Simulation summary

When a Cu interstitial defect (Cuᵢ) in alpha-Al₂O₃ (charge +2, spin 1/2, about Ci symmetry, nucleus: Cu with 6 O at 1.93 to 2.06 Å and 2 Al at 2.25 Å, part of the defect and with the most spin) is calculated with DD-PBE0 on HSE06 geometries (remark: transition-metal guests' couplings missed their lab check; the orbital term is left out, and may be large), the anisotropic part (A∥ − A_iso)/2 of the ⁶³Cu hyperfine interaction is -293 MHz.

We ran r²SCAN on Cu interstitial at the perfect 60° dislocation in Si (Fd-3m, cubic) (Burgers vector 1/2⟨110⟩, line along ⟨110⟩, glide plane (111), core structure: glide set, with a 5/7 ring and its core atoms paired along the line, one defect per 15.4 Å of line) (remark: not checked against measurements) and found that its Fermi level above the bulk VBM at which the defect in the bulk changes between charge states +1 and 0 is 0.66 eV.